DFT results

compound, space group, system, functional, remark, result, experiment
tetragonal V2Co, I4/mmm, -, DFT-r2SCAN, -, volume 12.4 Å³/atom, -
La5In2Ge, Pbam, -, DFT-r2SCAN, -, magnetization M 0.00 μ_B/atom, -
hexagonal Mg2Rh3Si, P6_3/mmc, -, DFT-r2SCAN, -, calculated density 7.05 g/cm³; decomposition energy (negative if stable) 153 meV per atom; cohesive energy 4.68 eV/atom; N(E_F) 0.56 per eV per atom, -
tetragonal BiTh2N2, I4/mmm, (103) face, DFT-r2SCAN, -, vacuum work function 3.17 eV, -
rock-salt ZnS, Fm-3m, (311) face, DFT-r2SCAN, -, IP 5.79 eV, ZnS (phase not stated): ionisation energy 7.5 eV (photothreshold)
cubic Yb, Fm-3m, -, DFT-r2SCAN, -, magnetization M 0.00 μ_B/atom, -
monoclinic K2Se2O7, C2/c, -, DFT-HSE06, -, calculated electronic band gap 5.35 eV, -
triclinic MgBe15Si16As16P16, P1, -, r²SCANh, -, calculated electronic band gap 1.81 eV, -
ErRh3Zn2, P-3m1, -, DFT-r2SCAN, -, E_f -0.66 eV/atom, -
triclinic Ti7Ta8CoC16, P-1, -, DFT-r2SCAN, -, shear modulus 211 GPa; Young modulus 510 GPa, -
rhombohedral TaBSe, R-3m, -, r²SCAN+rVV10, -, volume 15.1 Å³/atom, -
tetragonal TaWSi4, P4/mmm, (211) face, DFT-r2SCAN, -, surface formation energy 2.44 J/m2, -
M-type HoTaO4, -, (010) face, DFT-r2SCAN, 4f levels left out, depth of the conduction band minimum below the vacuum level in semilocal DFT 3.29 eV; ionisation energy I at the semilocal level 7.93 eV, -
hexagonal SrRh6B4, P6/mmm, -, DFT-r2SCAN, -, shear modulus 93 GPa; Young modulus 241 GPa, -
Ta2Mo3, I4/mmm, (110) surface, DFT-r2SCAN, "on (110), next to Mo and Ta", "E_FS(H2O dissociation, adjacent fragments, r²SCAN) -2.73 eV", -
orthorhombic K5ScO4, Pmmn, "neutral oxygen vacancy (VO), O-rich", DFT-r2SCAN, -, energy of formation 5.51 eV, -
AgMgInSe3, Cm, (010) surface, "DD-RSH-CAM, as a correction to r²SCAN", -, DD-RSH-CAM electron affinity 4.45 eV; ionisation energy of the most stable surface (DD-RSH-CAM) 6.19 eV, -
211 MAX phase Nb2AlC, -, (10-10) face, DFT-r2SCAN, -, non-dissociative N2 adsorption energy with the r2SCAN functional -0.67 eV, -
monoclinic W5Mo7, P2/m, -, DFT-r2SCAN, -, shear modulus 142 GPa; Young modulus 367 GPa, -
orthorhombic ZrOsP, Pnma, -, OFR2, -, volume 15.2 Å³/atom, -
tetragonal CaCu2O2, I4_1/amd, -, r²SCAN+U+rVV10, -, magnetization M 0.00 μ_B/atom, -
tetragonal CaRhSi3, I4mm, -, DFT-r2SCAN, -, volume 17.1 Å³/atom, -
Cu2HgSnTe2S2, C2, (100) surface, r²SCAN+rVV10, -, depth of the conduction band minimum below the vacuum level in semilocal DFT 4.63 eV; ionisation energy I at the semilocal level 4.75 eV, -
monoclinic Ag2CdGeTe3Se, Cm, -, r²SCAN+rVV10, -, volume 30.1 Å³/atom, -
orthorhombic La3Ir4Ge4, Immm, -, r²SCAN+rVV10, -, magnetization M 0.00 μ_B/atom, -
monoclinic NaBiO2, C2/c, -, DFT-HSE06, -, calculated electronic band gap 1.84 eV, -
tetragonal HfNbSi, I4/mmm, -, DFT-r2SCAN, -, E_f -0.74 eV/atom, -
AsO2, Pnma, -, r²SCAN+rVV10, -, magnetization M 0.00 μ_B/atom, -
orthorhombic Pd2B, Pnnm, (010) face, RPBE, -, vacuum work function 4.33 eV, -
rhombohedral GaAl7O12, R-3, interstitial carbon atom (C_i), "r²SCAN, against HSE06's band edges", -, defect donor level below the conduction band edge 3.56 eV; acceptor transition level relative to the valence band maximum 4.62 eV; energy separation between the deepest defect level and the nearest band edge 3.56 eV, -
tetragonal MgFeGe, P4/nmm, -, DFT-r2SCAN, -, calculated electronic band gap 0.00 eV, -
rhombohedral Zn2SeS, R3m, -, DFT-HSE06, -, calculated electronic band gap 2.54 eV, -